{"formula": "Hf2N5Ti2Zr", "sg": "R3m, rhombohedral", "xc": "AM05", "density of states within about 0.2 eV of the Fermi level [states/eV per atom]": 0.347}